Simulation summary

- SnGeO2 (space group #26): rev-vdW-DF2 ΔE_f -1.33 eV per atom
- HfSSe (space group #12), at a pressure of 1.5 GPa: PBE+D3(BJ) length of lattice vector a 13.17 angstrom, lattice parameter b 3.629 angstrom, cell parameter along the c axis 6.274 angstrom, crystal density 7.239 g cm⁻³, mean NN distance 2.569 angstrom, shortest Hf–X distance (X in the first shell) 2.530 angstrom
- face-centered cubic gold, (001) plane strained biaxially by +3%: DFT-PBEsol calculated band gap 0.00 eV [observed: unstrained Au (Fm-3m): band gap = 0 eV (a metal, no gap)]
- PbGeSSe (space group #25): DFT-PBE crystal density 6.077 g cm⁻³, mean NN distance 2.743 angstrom, length of lattice vector a 4.049 angstrom, lattice parameter b 5.835 angstrom, cell parameter along the c axis 4.520 angstrom, average Ge-site bond length (6 nearest neighbors) 3.027 angstrom
- 1T-titanium(IV) telluride (space group #164): DFT (LDA) (remark: doubtful: it includes the strain energy of another functional's geometry) ΔE_f -0.73 eV per atom [observed: formation enthalpy = -50.9 kcal/mol, or -0.736 eV/atom]
- Ca2TiSnO6 (space group P4/mmm): DFT-PBEsol (remark: doubtful) electron effective mass 0.63 mₑ
- GaAlN2 (space group #156): DFT-PBE (remark: doubtful: it includes the strain energy of another functional's geometry) E − E(Pmn21) 3.52 meV atom⁻¹
- MgHg3S3Se (space group #6): DFT-PBE (remark: doubtful: the gap is so narrow that the bands may be crossed or inverted) calculated band gap 0.05 eV
- Cd2ZnCl6 (space group #164), ε_[11-20] = +4.5%, uniaxial: PBE+D3(BJ) (remark: doubtful) hole effective mass (harmonic mean over directions) 1.373 mₑ
- GeSnO3 (space group Amm2): DFT-PBE (remark: without LO-TO splitting) highest phonon wavenumber at q = 0 (without LO–TO splitting) 658 cm-1
- AlBN2 (space group #51), at a pressure of 1.5 GPa: rev-vdW-DF2 electron effective mass 0.50 mₑ
- IrAu (space group #221): WC net magnetic moment μ 0.00 μB/atom